compound	space group	case	method	remark	result
LaMoO3	Pnma	temperature: 300, grain: 50	Boltzmann equation in r²SCAN+U	without scattering by spins	average lattice thermal conductivity at 300 K from the Boltzmann transport equation with r2SCAN+U 5.22 W m⁻¹ K⁻¹; lattice thermal conductivity along the least conductive direction at 300 K (BTE, r2SCAN+U) 5.01 W m⁻¹ K⁻¹; κ_L,max/κ_L,min at 300 K from the r²SCAN+U phonon BTE 1.06; average κ_lat (r2SCAN+U, 300 K, grain size 50 nm) 3.0 W m⁻¹ K⁻¹
rhombohedral Ta₃Te₂	R32	-	r2SCAN	-	rms Fermi velocity 2.59 10⁵ m/s; a-axis plasma frequency 2.79 eV; b-axis plasma frequency 2.79 eV; ω_p,c 2.66 eV
Nd6TaO12	P-1	-	HSE06	4f levels left out	theoretical direct gap E_g^dir 1.81 eV
rhombohedral Sc₅Ti₃N₈	R3̄m	-	r²SCAN+DMFT at 600 K with no U on the anions, paramagnetic, from the conductivity under 0.5 eV	-	DMFT plasma frequency from the optical conductivity below 0.5 eV 5.11 eV
triclinic Na₂W₂O₇ (sodium ditungstate)	P1̄	-	DD-RSH-CAM with spin-orbit coupling	-	theoretical difference between the lowest direct and fundamental band gaps (E_dir − E_g) in DD-RSH-CAM 0.04 eV
orthorhombic SrGa₂O₄ (strontium gallate)	Pnma	(111)-oriented surface	r2SCAN	-	E_surf 1.15 J/m²
tetragonal VBO₄	I4̄	-	G₀W₀@r²SCAN, with spin-orbit coupling where it matters, at 300 K	-	valence-band density of states mass from G₀W₀ 7.57 m0
monoclinic Ag₂CdSnSe₃S	Cm	gap: G0W0, wavelength: 365, period: 100, width: 30, height: 150	r²SCAN with the gap of G₀W₀@r²SCAN, with independent particles	-	real part of the film's complex refractive index at 365 nm 2.76; thin-film extinction coefficient (k) at λ = 365 nm 0.56